First-principles data

Formula & Functional & Remark & log10 of the rate constant of the forward reaction in s⁻¹ at 200 °C & log10 of the rate constant of the forward reaction in s⁻¹ at 300 °C & log10 of the rate constant of the forward reaction in s⁻¹ at 400 °C & log10 of the backward rate constant in site⁻¹ s⁻¹ at 300 °C and unit coverages \\
\hline
surface reaction cyclo[C(CH$_2$CH$_2$)CHCHCHCH](ads) → cyclo[C(CHCH$_2$)CHCHCHCH](ads) + H(ads) on Ru(10-11) & harmonic transition-state theory on optB88-vdW//rev-vdW-DF2 & the same calculation in rev-vdW-DF2 missed its lab check on barriers & 11.2 & 11.5 & 11.8 & 4.1 \\
Mo(CH$_3$)F$_4$(a) → MoF$_4$(a) + CH$_3$(a) on the molybdenum (110) surface & harmonic transition-state theory on r²SCAN+rVV10//rev-vdW-DF2 & the same calculation in rev-vdW-DF2 missed its lab check on barriers & 6.8 & 8.0 & 8.8 & -0.6 \\